Calculations on the reaction RuO4 → RuO3* + O* at a full inhibitor layer of benzotriazole (bound by benzotriazole → C6H4N3* + ½ H2; 5.0 per nm²), less one molecule per cell, on TiN(100) (clean surface) (1.78 nm² cell) with rev-vdW-DF2//r2SCAN+rVV10 (remark: not checked against measurements; the top may be a constrained point on the way into the layer) yield a transition-state level, with the zero of energy at the separated reactants of 0.49 eV and a change in transition-state energy on inhibition, inhibited minus uninhibited, most favourable site on each surface of 6.11 eV.
Calculations on the reaction O-H* + MoO2Cl2 → O-MoO2Cl* + HCl at a full inhibitor layer of iodoethane (bound by EtI + H* → C2H5* + HI; 4.5 per nm²), less one molecule per cell, on amorphous Al2O3 surface bearing 7.2 OH groups per nm² (1.11 nm² cell) with HSE06-D3(BJ)//r2SCAN+rVV10 (remark: not checked against measurements; one patch of a glass that a learned potential made; the slab has a lower form) yield a transition-state level, with the zero of energy at the separated reactants of -0.43 eV, a barrier height measured from the adsorbed state of 0.79 eV, a ΔEr for forming the adsorbed products from the non-interacting reactants of -0.93 eV and a ΔE, separated reactants → separated products of -0.61 eV.
Calculations on the reaction [C5H7O2]* + TiCl4 → Cl* + [C5H7O2]TiCl3 at a full inhibitor layer of acetylacetone (enol) (bound by Hacac + NH2* → C5H7O2* + NH3; 3.4 per nm²) on a-Si3N4 surface bearing 4.3 NH2 groups and 4.3 NH groups per nm² (1.16 nm² cell) with HSE06-D3(BJ)//r2SCAN+rVV10 (remark: not checked against measurements; a higher saddle may lie on the way; its edge-sharing tetrahedra may be unusually reactive; one patch of a glass that a learned potential made; the slab has a lower form) yield a transition-state level, with the zero of energy at the separated reactants of 2.38 eV and a barrier height measured from the adsorbed state of 3.46 eV.
With optB88-vdW//r2SCAN+rVV10, we obtain for the reaction O-H* + MoO2Cl2 → O-MoO2Cl* + HCl at a full inhibitor layer of trimethoxy(phenyl)silane (bound by SiPh(OMe)3 + H* → SiC8H11O2* + CH4O; 2.1 per nm²), less one molecule per cell, on amorphous SiO2 surface bearing 4.1 OH groups per nm² (1.45 nm² cell) (remark: not checked against measurements; one patch of a glass that a learned potential made; the reference layer relaxed to a lower form; the slab has a lower form) a transition-state level, with the zero of energy at the separated reactants of -0.20 eV, a barrier height measured from the adsorbed state of 0.87 eV, a ΔEr for forming the adsorbed products from the non-interacting reactants of -0.49 eV and a ΔE, separated reactants → separated products of -0.07 eV.
Calculations on the reaction Hf(NMe2)4 → C8H23HfN4* + H* (by C-H scission; Hf(NMe2)4 = tetrakis(dimethylamido)hafnium) at a full inhibitor layer of 2,2,6,6-tetramethyl-3,5-heptanedione (enol) (bound by Hthd → C11H19O2* + ½ H2; 1.3 per nm²) on clean W(110) (1.48 nm² cell) with rev-vdW-DF2//r2SCAN+rVV10 (remark: not checked against measurements) yield a transition-state level, with the zero of energy at the separated reactants of 0.35 eV, a barrier height measured from the adsorbed state of 1.06 eV and a change in transition-state energy on inhibition, inhibited minus uninhibited, most favourable site on each surface of 3.39 eV.
With r2SCAN+rVV10, we obtain for the reaction Ru(EtCp)2 → C14H17Ru* + H* (by C-H scission; Ru(EtCp)2 = bis(ethylcyclopentadienyl)ruthenium) at a full inhibitor layer of hexafluoroacetylacetone (enol) (bound by Hhfac → C5HO2F6* + ½ H2; 2.5 per nm²) on clean Ru(0001) (1.57 nm² cell) (remark: not checked against measurements; the inhibitors move aside, over an unknown barrier) a transition-state level, with the zero of energy at the separated reactants of 0.27 eV, a barrier height measured from the adsorbed state of 1.01 eV, a change in transition-state energy on inhibition, inhibited minus uninhibited, most favourable site on each surface of 2.56 eV and a ΔEr for forming the adsorbed products from the non-interacting reactants of -0.57 eV.
Calculations on the reaction Mo(CO)6 → Mo(CO)5* + CO* at a full inhibitor layer of benzotriazole (bound by benzotriazole → C6H5N3*; 2.0 per nm²) on clean Mo(110) (1.54 nm² cell) with rev-vdW-DF2//r2SCAN+rVV10 (remark: not checked against measurements; a higher saddle may lie on the way; from a constrained structure, not a true saddle; the inhibitors move aside, over an unknown barrier) yield a transition-state level, with the zero of energy at the separated reactants of -0.87 eV and a change in transition-state energy on inhibition, inhibited minus uninhibited, most favourable site on each surface of 3.76 eV.
With optB88-vdW//r2SCAN+rVV10, we obtain for the reaction Ru(tmm)(CO)3 → Ru(tmm)(CO)2* + CO* (Ru(tmm)(CO)3 = tricarbonyl(trimethylenemethane)ruthenium) at a full inhibitor layer of 1-octanethiol (bound by OctSH → C8H17S* + ½ H2; 6.1 per nm²) on clean Cu(111) (1.48 nm² cell) (remark: not checked against measurements; a surface atom is drawn up, over an unknown barrier; an inhibitor lifts off the surface, over an unknown barrier; from a constrained structure, not a true saddle; includes a rearrangement of the surface; the inhibitors move aside, over an unknown barrier) a transition-state level, with the zero of energy at the separated reactants of 4.50 eV, a barrier height measured from the adsorbed state of 4.96 eV and a change in transition-state energy on inhibition, inhibited minus uninhibited, most favourable site on each surface of 4.54 eV.
Calculations on the reaction Hf(NMe2)4 → HfC8H24N4(H)* (in which the surface's O-H bond parts, with what it took from the surface in brackets; Hf(NMe2)4 = tetrakis(dimethylamido)hafnium) at a full inhibitor layer of hexamethyldisilazane (bound by SiMe3(NHSiMe3) + H* → SiC3H9* + SiC3H11N; 2.5 per nm²) on amorphous HfO2 surface bearing 6.7 OH groups per nm² (1.19 nm² cell) with optB88-vdW//r2SCAN+rVV10 (remark: not checked against measurements; one patch of a glass that a learned potential made) yield a transition-state level, with the zero of energy at the separated reactants of -0.74 eV, a barrier height measured from the adsorbed state of 0.33 eV and a change in transition-state energy on inhibition, inhibited minus uninhibited, most favourable site on each surface of 1.54 eV.